Simulation summary

| Formula | Space group | System | Functional | Result |
|---|---|---|---|---|
| wurtzite AlN | P63mc | Cd on Al's site, charge +1, spin 1, about C1 symmetry, nucleus: Al with 4 N at 1.87 to 1.89 Å, 1.89 Å from the atom with the most spin, the higher in isotropic coupling's size of 2 such | r²SCAN on HSE06 geometries | quadrupole coupling eQVzz/h of ²⁷Al 3.79 MHz; net spin on the atom (in its Voronoi cell) -0.001 electrons |
| α-Al2O3 | #167 | (Zn_{Al}–Y_{Al}) defect complex, charge 0, spin 1/2, about C1 symmetry, nucleus: Al with 6 O at 1.82 to 1.98 Å, 1.98 Å from the atom with the most spin | HSE06 | quadrupole coupling eQVzz/h of ²⁷Al -4.10 MHz; field-gradient asymmetry η 0.74; net spin on the atom (in its Voronoi cell) -0.007 electrons; net s spin on the atom (in its PAW sphere) -0.002 electrons; net p spin on the atom (in its PAW sphere) -0.003 electrons; net d spin on the atom (in its PAW sphere) -0.002 electrons |